- OH on Al-terminated γ-TiAl(110): rev-vdW-DF2 net Bader charge of the adsorbate -0.97 e, work function shift on adsorption at 1 adsorbate per 1.37 nm² -0.13 eV, highest harmonic vibrational frequency of the adsorbate 3525 cm⁻¹
- CsCl-type RuAl(110) / N-terminated rock-salt TiN(111) (11 atomic planes) / CsCl-type RuAl(110) junction, stack listed bottom to top, 6:10:6 surface unit cells, maximum strain 1.6%, twist between close-packed rows of successive crystals 19° then 19°: DFT (PBEsol) (remark: the same calculation in r2SCAN missed its lab check; an idealized interface) adhesion work between TiN and the top RuAl 3.33 J/m^2
- polar o-ZrO₂ co-doped on the cation sublattice with Y (3.12%) and Nb (3.12%), stress-free, single Zr₃₀YNbO₆₄ special quasirandom structure, collective polarization reversal through the Pbcm intermediate with oxygen crossing the cation planes: DFT (PBEsol) (remark: not checked against measurements) ferroelectric switching barrier 133.1 meV per formula unit, energy of the switched state relative to the initial state, with the dopant sites unchanged 0.2 meV per formula unit, c-axis spontaneous polarization, half the polarization change on switching 66.4 μC cm⁻²
- rock-salt MgO, (111) film at -2% biaxial strain, space group R-3m, pseudocubic axes a ≤ b ≤ c: DFT-LDA (remark: not checked against measurements) a 4.117 Å, unit-cell edge length b 4.117 Å, unit cell parameter c 4.117 Å, formula unit volume Vfu 17.44 Å³, max. cell-angle deviation from 90° 1.1 degrees